First-principles data

Crystal, System, Theory, Remark, Harmonic vibrational frequency [cm⁻¹], "Harmonic freq. (deuterated, H → D) [cm⁻¹]"
α-cristobalite SiO₂(101) surface with 4.9 single silanol groups per nm², "band of the bend of OH bonded to Hf (one mode per cell) at the reacting site after the step Hf-O-H* + SiH(NMe2)3 → Hf-O-SiH(NMe2)2* + HNMe2 (earlier: HfCl4 binds at O-H and loses Cl as HCl, then H2O replaces the grafted group's Cl with OH, releasing HCl (three times)), 1.6 nm² surface cell", r2SCAN+rVV10, "such values missed their lab check in r2SCAN+rVV10; the product may have lower forms; less sure, as it couples to atoms that were held", 642, 475